cubic metallic silver (Ag) (space group No. 225) by PBE → lattice constant a 4.147 Å, density 10.05 g/cm³, mean distance to the nearest neighbour 2.932 Å; vs lab value: a = 4.08 Å (cubic, 300 K), density 10.5 g/cm³ (bulk)
monoclinic NaBaP6 (space group No. 8) by r2SCAN → lattice constant a 9.476 Å, lattice constant b 7.076 Å, lattice constant c 6.067 Å, density 3.081 g/cm³, mean distance to the nearest neighbour 2.407 Å, β of the conventional cell 113.5 °
monoclinic AlTi4Si3 (space group No. 6) by r2SCAN → lattice constant a 5.062 Å, lattice constant b 3.656 Å, lattice constant c 6.600 Å, density 4.115 g/cm³, mean distance to the nearest neighbour 2.495 Å, β of the conventional cell 90.14 °
PdNi (space group P-3m1) by PBEsol → lattice constant a 2.646 Å, lattice constant c 8.401 Å, density 10.77 g/cm³, mean distance to the nearest neighbour 2.499 Å, shortest distance from Ni to its first shell of neighbours 2.402 Å, longest distance from Ni to its first shell of neighbours 2.646 Å
tetragonal GeBiSbSe4 (space group No. 119), at 2 gigapascals by PBEsol → lattice constant a 5.649 Å, lattice constant c 11.13 Å, density 6.725 g/cm³, mean distance to the nearest neighbour 2.766 Å, shortest distance from Sb to its first shell of neighbours 2.826 Å, longest distance from Sb to its first shell of neighbours 2.839 Å
tetragonal GaFe5C2 (space group No. 140) by PBE → lattice constant a 5.630 Å, lattice constant c 10.04 Å
Lu3Cr2Si3 (space group Cmcm) by PBE → lattice constant a 4.101 Å, lattice constant b 10.70 Å, lattice constant c 13.47 Å
orthorhombic AlGaInSb3 (space group No. 44), (100) in-plane biaxial strain of -1% by PBEsol → lattice constant a 4.465 Å, lattice constant b 4.397 Å, lattice constant c 18.51 Å, density 5.271 g/cm³, mean distance to the nearest neighbour 2.676 Å, shortest distance from Al to its first shell of neighbours 2.654 Å
monoclinic MoCr7N8 (space group No. 8) by PBE (remark: doubtful) → lattice constant a 9.499 Å, lattice constant b 5.488 Å, lattice constant c 5.181 Å, density 7.032 g/cm³, mean distance to the nearest neighbour 1.987 Å, β of the conventional cell 90.06 °
hexagonal Al4SbPS3 (space group No. 187), at 2 gigapascals by PBE → lattice constant a 7.616 Å, lattice constant c 3.678 Å, density 3.208 g/cm³, mean distance to the nearest neighbour 2.437 Å, shortest distance from P to its first shell of neighbours 2.338 Å, longest distance from P to its first shell of neighbours 2.338 Å
trigonal Sn2TiS4Se2 (space group No. 164) by PBE+D3(BJ) → lattice constant a 3.634 Å, lattice constant c 17.37 Å, density 4.776 g/cm³, mean distance to the nearest neighbour 2.563 Å
trigonal Sn3S5Se (space group No. 156), +3% [0001] uniaxial strain by PBE+D3(BJ) → lattice constant a 3.684 Å, lattice constant c 18.00 Å, density 4.675 g/cm³, mean distance to the nearest neighbour 2.599 Å, shortest distance from Se to its first shell of neighbours 2.684 Å, longest distance from Se to its first shell of neighbours 2.684 Å